Task: estimate the SCAN result for a Zn atom occupying an Al lattice site (site 2 of 4) in kyanite (Al$_2$SiO$_5$) (1 in 8).
Answer: calculated largest E$_g$ near the Fermi energy 5.785 eV and calculated energy gap between occupied and unoccupied states 0.130 eV
When undoped Al2SiO5 (kyanite, P-1) is measured, the band gap is 9.4 eV (300 K, normal-incidence specular reflectance).

Task: estimate the DFT (PBEsol) result for a neutral I antisite on the As site in tetragonal As1 Cd4 I1 Se2 [#121] (32-atom cell).
Answer: calculated largest E$_g$ near the Fermi energy 0.290 eV and calculated energy gap between occupied and unoccupied states 0.000 eV